Computed values

rev-vdW-DF2 on r2SCAN+rVV10 geometries predicts that the reaction Si-C + HF → Si-F + H-C of one molecule with one Si-C bond in hydrogenated amorphous silicon carbide (a-SiC:H, 42 at.% H, Si40C44H60 cell) (at a representative 1.95 Å Si–C bond, with the attacked Si coordinated by 1 H and 3 C, and the leaving C by 4 Si at 108°, 109° and 110° to that bond) (remark: not checked against measurements; the glass is a bond-switching model) has an energy of the molecule beside the bond before it reacts (relative to the free gas and the empty glass) of -0.03 eV. r2SCAN+rVV10 gives the reaction Si-CH3 + HCl → Si-Cl + CH4 of one molecule with one Si-CH3 bond in Si30C10O55H30 model of organosilicate glass (SiCOH) with a methyl-to-silicon ratio of 1:3 (for one 1.84 Å Si–C bond selected for low transition-state energy, attacked Si coordinated by 3 O and 1 C, leaving C by 3 H and 1 Si, at 110°, 111° and 112° to the breaking bond) (remark: not checked against measurements; the glass is a bond-switching model) an energy of the molecule beside the bond before it reacts (relative to the free gas and the empty glass) of -0.40 eV. r2SCAN+rVV10 gives the reaction Si-N + NH3 → Si-NH2 + H-N of one molecule with one Si-N bond in a-SiOCN containing 11 at.% H (Si40O40N18C10H14 cell) (attack at Si bearing 1 O and 3 N, one 1.77 Å bond chosen as representative, leaving N attached to 3 Si with its other bonds 119° and 122° from it) (remark: not checked against measurements; the glass is a bond-switching model) an energy of the molecule beside the bond before it reacts (relative to the free gas and the empty glass) of -0.52 eV. r2SCAN on r2SCAN+rVV10 geometries gives the reaction Si-C + H2S → Si-SH + H-C of one molecule with one Si-C bond in amorphous SiCN:H with a hydrogen content of 39 at.% (simulation cell Si36N22C28H54) (at one 1.89 Å bond picked for a low transition state and for a low product, with the attacked Si bonded to 1 H, 1 N and 2 C, and the leaving C to 1 H and 3 Si at angles of 90°, 110° and 146° to the bond) (remark: not checked against measurements; the glass is a bond-switching model) an energy of the molecule beside the bond before it reacts (relative to the free gas and the empty glass) of -0.19 eV. PBE0-D3(BJ) on r2SCAN+rVV10 geometries gives the reaction Si-H + H2 → Si-H + H2 of one molecule with one Si-H bond in Si44N62H26 model of a-SiN:H with 20% hydrogen content (one typical site, r(Si–H) = 1.48 Å, CN of attacked Si = 1 H + 3 N, CN of leaving H = 1 Si) (remark: not checked against measurements; the glass is a bond-switching model) an energy of the molecule beside the bond before it reacts (relative to the free gas and the empty glass) of -0.10 eV. r2SCAN on r2SCAN+rVV10 geometries gives the reaction Si-O + HBr → Si-Br + H-O of one molecule with one Si-O bond in SiO2 in the amorphous state (single reaction site picked for a low TS: breaking bond 1.64 Å, first shell of attacked Si 4 O, first shell of leaving O 2 Si, angle at leaving atom 128°) (remark: not checked against measurements; a learned potential made the glass) an energy of the molecule beside the bond before it reacts (relative to the free gas and the empty glass) of -0.01 eV. r2SCAN on r2SCAN+rVV10 geometries gives the reaction Si-O + H2 → Si-H + H-O of one molecule with one Si-O bond in amorphous porous organosilicate (SiCOH) with a 2:3 molar ratio of methyl groups to silicon (Si27C18O45H54 structural model) (at one 1.64 Å bond selected for low transition-state and product energies, attacked Si coordinated by 3 O and 1 C, leaving O by 2 Si, Si–O–Si angle 128°) (remark: not checked against measurements; the glass is a bond-switching model) an energy of the molecule beside the bond before it reacts (relative to the free gas and the empty glass) of 0.14 eV. PBE0-D3(BJ) on r2SCAN+rVV10 geometries predicts that the reaction Si-O + HF → Si-F + H-O of one molecule with one Si-O bond in borophosphosilicate glass with three B and two P to 14 Si (modelled as Si28B6P4O75) (at one 1.61 Å bond picked as typical, with the attacked Si bonded to 4 O, and the leaving O to 2 Si at an angle of 137° to the bond) (remark: not checked against measurements; the glass is a bond-switching model) has an energy of the molecule beside the bond before it reacts (relative to the free gas and the empty glass) of -0.17 eV. r2SCAN+rVV10 gives the reaction Si-O + H2O → Si-OH + H-O of one molecule with one Si-O bond in amorphous SiOₓ with x = 1.5 (modelled as Si44O66) (at one 1.63 Å bond picked for a low product, with the attacked Si bonded to 4 O, and the leaving O to 2 Si at an angle of 153° to the bond) (remark: not checked against measurements; the glass is a bond-switching model) an energy of the molecule beside the bond before it reacts (relative to the free gas and the empty glass) of -0.65 eV. r2SCAN on r2SCAN+rVV10 geometries predicts that the reaction Si-Si + HF → Si-F + H-Si of one molecule with one Si-Si bond in silicon-rich amorphous SiN:H network in which H makes up 13% of the atoms (Si52N56H16 cell) (representative site, bond length 2.33 Å, first shell of attacked Si: 3 N + 1 Si, first shell of leaving Si: 2 N + 2 Si at 102°, 111°, 134° to the bond) (remark: not checked against measurements; the glass is a bond-switching model) has an energy of the molecule beside the bond before it reacts (relative to the free gas and the empty glass) of -0.29 eV. r2SCAN+rVV10 predicts that the reaction Zr-O + H2O → Zr-OH + H-O of one molecule with one Zr-O bond in ZrO2 in the amorphous state (at a typical 2.05 Å bond making Zr–O–Zr angles of 98° and 140°, target Zr bonded to 7 O, leaving O to 3 Zr) (remark: not checked against measurements; a learned potential made the glass; other bonds change too; the search is unsure in glasses with a metal) has an energy of the molecule beside the bond before it reacts (relative to the free gas and the empty glass) of 1.42 eV. rev-vdW-DF2 on r2SCAN+rVV10 geometries predicts that the reaction Hf-O + H2O → Hf-OH + H-O of one molecule with one Hf-O bond in amorphous HfO2 (at one 1.92 Å bond picked for a low transition state and for a low product, with the attacked Hf bonded to 7 O, and the leaving O to 2 Hf at an angle of 113° to the bond) (remark: not checked against measurements; a learned potential made the glass; other bonds change too; the search is unsure in glasses with a metal) has an energy of the molecule beside the bond before it reacts (relative to the free gas and the empty glass) of -1.09 eV. r2SCAN+rVV10 predicts that the reaction Si-O + NH3 → Si-NH2 + H-O of one molecule with one Si-O bond in phosphosilicate glass with one P to eight Si (modelled as Si32P4O74) (at one 1.62 Å bond picked as typical, with the attacked Si bonded to 4 O, and the leaving O to 2 Si at an angle of 131° to the bond) (remark: not checked against measurements; the glass is a bond-switching model) has an energy of the molecule beside the bond before it reacts (relative to the free gas and the empty glass) of -0.29 eV. rev-vdW-DF2 on r2SCAN+rVV10 geometries gives the reaction Al-O + H2O → Al-OH + H-O of one molecule with one Al-O bond in amorphous Al2O3 (at one 1.83 Å bond picked for a low transition state and for a low product, with the attacked Al bonded to 5 O, and the leaving O to 3 Al at angles of 118° and 148° to the bond) (remark: not checked against measurements; a learned potential made the glass; other bonds change too; the search is unsure in glasses with a metal; includes a lasting rearrangement of the glass) an energy of the molecule beside the bond before it reacts (relative to the free gas and the empty glass) of -0.91 eV. r2SCAN+rVV10 gives the reaction Si-C + H2 → Si-H + H-C of one molecule with one Si-C bond in organosilicate glass (SiCOH) with CH2 as a quarter of its bridges (modelled as Si32C16O48H32) (at one 1.87 Å bond picked for a low product, with the attacked Si bonded to 2 O and 2 C, and the leaving C to 2 H and 2 Si at angles of 107°, 111° and 116° to the bond) (remark: not checked against measurements; the glass is a bond-switching model) an energy of the molecule beside the bond before it reacts (relative to the free gas and the empty glass) of -0.12 eV. rev-vdW-DF2 on r2SCAN+rVV10 geometries predicts that the reaction As-As + H2O → As-OH + H-As of one molecule with one As-As bond in As2Se3 in the amorphous state (at one 2.57 Å bond picked for a low transition state and for a low product, with the attacked As bonded to 2 Se and 1 As, and the leaving As to 2 Se and 1 As at angles of 97° and 98° to the bond) (remark: not checked against measurements; a learned potential made the glass) has an energy of the molecule beside the bond before it reacts (relative to the free gas and the empty glass) of -0.33 eV. rev-vdW-DF2 on r2SCAN+rVV10 geometries predicts that the reaction Si-O + HCl → Si-Cl + H-O of one molecule with one Si-O bond in fluorosilicate glass (SiOF) with 7% F (modelled as Si36F8O68) (at one 1.62 Å bond picked as typical, with the attacked Si bonded to 4 O, and the leaving O to 2 Si at an angle of 142° to the bond) (remark: not checked against measurements; the glass is a bond-switching model) has an energy of the molecule beside the bond before it reacts (relative to the free gas and the empty glass) of -0.44 eV. rev-vdW-DF2 on r2SCAN+rVV10 geometries gives the reaction Si-H + H2O → Si-OH + H2 of one molecule with one Si-H bond in hydrogenated amorphous silicon, with 10% H (modelled as H12Si108) (at one 1.5 Å bond picked for a low product, with the attacked Si bonded to 1 H and 3 Si, and the leaving H to 1 Si) (remark: not checked against measurements; a learned potential made the glass; some cells of the glass have a lower form) an energy of the molecule beside the bond before it reacts (relative to the free gas and the empty glass) of -0.13 eV. r2SCAN+rVV10 gives the reaction Si-C + H2O → Si-OH + H-C of one molecule with one Si-C bond in hydrogenated amorphous silicon carbonitride (SiCN:H) with 21% H (modelled as Si46N32C26H28) (at one 1.91 Å bond picked for a low product, with the attacked Si bonded to 2 N and 2 C, and the leaving C to 1 H and 3 Si at angles of 84°, 114° and 122° to the bond) (remark: not checked against measurements; the glass is a bond-switching model; this glass's gap and easiest reactions may be those of defects) an energy of the molecule beside the bond before it reacts (relative to the free gas and the empty glass) of -0.70 eV. PBE0-D3(BJ) on r2SCAN+rVV10 geometries predicts that the reaction Hf-O + H2O → Hf-OH + H-O of one molecule with one Hf-O bond in HfSiO4 in the amorphous state (one site selected for low TS energy, d(Hf–O) = 2.01 Å, ∠Hf–O–Si = 103°, attacked Hf with 6 O neighbors, leaving O with 1 Si and 1 Hf) (remark: not checked against measurements; a learned potential made the glass; other bonds change too; the search is unsure in glasses with a metal) has an energy of the molecule beside the bond before it reacts (relative to the free gas and the empty glass) of -0.67 eV. PBE0-D3(BJ) on r2SCAN+rVV10 geometries predicts that the reaction Si-C + NH3 → Si-NH2 + H-C of one molecule with one Si-C bond in amorphous SiBCN with 8% H (modelled as Si28B24N54C8H10) (at one 1.77 Å bond picked for a low transition state and for a low product, with the attacked Si bonded to 2 N and 1 C, and the leaving C to 1 B and 2 Si at angles of 110° and 117° to the bond) (remark: not checked against measurements; the glass is a bond-switching model; this glass's gap and easiest reactions may be those of defects) has an energy of the molecule beside the bond before it reacts (relative to the free gas and the empty glass) of -1.94 eV. PBE0-D3(BJ) on r2SCAN+rVV10 geometries gives the reaction Si-O + H2O → Si-OH + H-O of one molecule with one Si-O bond in Zn2SiO4 in the amorphous state (one representative site: d(Si–O) = 1.62 Å, attacked Si neighbors 4 O, leaving O neighbors 1 Si + 2 Zn, ∠Si–O–X = 120°, 141° from this bond) (remark: not checked against measurements; a learned potential made the glass; other bonds change too; the search is unsure in glasses with a metal) an energy of the molecule beside the bond before it reacts (relative to the free gas and the empty glass) of 0.24 eV. r2SCAN+rVV10 predicts that the reaction Si-O + H2O → Si-OH + H-O of one molecule with one Si-O bond in a-SiO2 with OH:Si = 1:6 (Si36O75H6 cell) (one typical bond, r = 1.61 Å, θ(Si–O–Si) = 171°, nearest neighbors of attacked Si: 4 O, of leaving O: 2 Si) (remark: not checked against measurements; the glass is a bond-switching model) has an energy of the molecule beside the bond before it reacts (relative to the free gas and the empty glass) of -0.46 eV. PBE0-D3(BJ) on r2SCAN+rVV10 geometries gives the reaction Ti-O + H2O → Ti-OH + H-O of one molecule with one Ti-O bond in amorphous SrTiO3 (at one 1.76 Å bond picked for a low transition state, with the attacked Ti bonded to 5 O, and the leaving O to 1 Ti and 2 Sr at angles of 96° and 141° to the bond) (remark: not checked against measurements; a learned potential made the glass; other bonds change too; the search is unsure in glasses with a metal) an energy of the molecule beside the bond before it reacts (relative to the free gas and the empty glass) of -0.55 eV.